r²SCAN+rVV10//rev-vdW-DF2 predicts that the reaction MoOCl4* → MoCl4* + O* on Mo(110) precovered with 8.0 Cl per nm² (1.12 nm² cell) (remark: the same calculation in rev-vdW-DF2 missed its lab check on clean surfaces' barriers; the layer rearranges into a higher form than its reference, and a lower one may exist; any barrier to entering the layer is left out) has an Ea,app (from the gas-phase reactant) of -1.61 eV.
optB88-vdW//rev-vdW-DF2 predicts that the reaction Ru(PhEt)(chd)* → Ru(chd)* + PhEt* on Ru(0001) precovered with 0.6 PhEt per nm² (1.59 nm² cell, PhEt: ethylbenzene, chd: 1,3-cyclohexadiene) (remark: the same calculation in rev-vdW-DF2 missed its lab check on clean surfaces' barriers; any barrier to entering the layer is left out; DFT didn't follow the whole path) has an Ea,app (from the gas-phase reactant) of -0.65 eV.
optB88-vdW//rev-vdW-DF2 gives the dissociation of adsorbed BH3 to adsorbed BH2 and H on Rh(111) with 1.3 preadsorbed acetylacetonate ligands per nm² (1.57 nm² cell, acac: acetylacetonate) (remark: the same calculation in rev-vdW-DF2 missed its lab check on clean surfaces' barriers; any barrier to entering the layer is left out) an Ea,app (from the gas-phase reactant) of -2.38 eV.
rev-vdW-DF2 gives the reaction Ir(MeCp)(chd)* → Ir(cyclo[CH2CHCHCHCHCH])(MeCp)* + H* on Ir(111) precovered with 5.0 O per nm² (1.61 nm² cell, chd: 1,3-cyclohexadiene) (remark: this method missed its lab check on clean surfaces' barriers; any barrier to entering the layer is left out) an Ea,app (from the gas-phase reactant) of -0.99 eV.